Crystal; Space group; System; Functional; Remark; Result
cobaltous sulfide; P63/mmc; on the lattice of TaS; TPSS; -; "average DOS within approximately ±0.2 eV of the Fermi level 1.605 states/eV per atom; average v_F 1.650 10⁵ m/s; DOS spin polarization near E_F -31.37 %; maximum spin magnetic moment on a single atom 1.490 μB"
Ti4AlSiN2; P-6m2; -; HSE06; doubtful: it includes the strain energy of another functional's geometry; E_form -1.3 eV per atom